Within rev-vdW-DF2, the reaction (Cp)* → cyclo[CCHCHCHCH]* + H* on Si-terminated C49-TiSi2(021) (axes a < c < b) (remark: not checked against measurements) is found to have a reaction energy (each species adsorbed separately) of -0.24 eV.